Simulation summary

an isolated Ru adatom on Co(0001) covered with 0.25 ML of N was studied in RPBE (remark: not checked against measurements; the added element's arrangement is assumed), where its adatom migration barrier for hopping in the most favourable direction equals 0.638 eV. a single Ag adatom on Ta(110) was studied in GGA-PBEsol (remark: the same calculation in r2SCAN+rVV10 missed its lab check on barriers), where its adatom migration barrier for hopping in the most favourable direction equals 0.297 eV.